With r2SCAN+rVV10, we obtain for the ligand transfer Cl* + Hacac → acac* + HCl, which hands acac to a top Cu atom (originally bonded to 3 Cl) on CuCl (110) surface (A = 1.60 nm² per surface cell) (remark: the product has a lower form; the whole slab distorted, so it may not be the real surface) a r(O–Cu) for the newly formed bond, product of 2.18 Å.